Simulation summary

crystal	space group	system	functional	calculated energy band gap [eV]	lab value
(010) K$_{2}$HgTe$_{2}$ surface	C2/m, No. 12	3.5 Å film	PBEsol	1.77	-
Nb$_{2}$RuTe$_{4}$	-	(110) film, about 11 Å thick (on the ordered crystal's own axes)	HSE06	0.00	-
B19 MoRh	Pmma	-	HISS	0.00	MoRh (phase not stated): band gap = 0 eV (a metal, no gap)
(11$\bar{2}$0) alpha-gallium oxide surface	R$\bar{3}$c, No. 167	10.0 Å film	HSE06	3.32	bulk Ga2O3 (α, corundum, R-3c): band gap = 5.1 eV
BaAgCuSeS	C2/m, No. 12	-	HSE06	2.06	-
In6AlGa3P10	C2	-	RS-DDH	1.66	-
(10$\bar{1}$1) Ce$_{2}$N$_{2}$Se surface	P$\bar{3}$m1, No. 164	6.1 Å film	HSE06	1.52	-
TiCoNi$_{6}$	P4/mmm, No. 123	-	PBEsol	0.00	-
TcP3	Pnma	(010) surface, 7.7 Å film	HISS	0.00	-
(10$\bar{1}$1) Ag$_{4}$In surface	R$\bar{3}$m, No. 166	10.3 Å film	HSE06	0.00	-
(10$\bar{1}$0) MgCd$_{2}$Zn$_{3}$S$_{6}$ surface	P31m, No. 157	11.7 Å film	MGGAC	3.30	-
BaMo$_{3}$Te$_{3}$	-	(0001) film, about 11 Å thick, with Sr for the outermost Ba	r2SCAN	0.00	-